{"compound": "Ca3Mg4Ag2La3", "space_group": "Imm2", "method": "r2SCAN", "E_f [eV per atom]": -0.15}
{"compound": "TiAs2O6Cl2", "space_group": "P-3", "method": "rVV10", "average volume per atom [Å³/atom]": 19.9}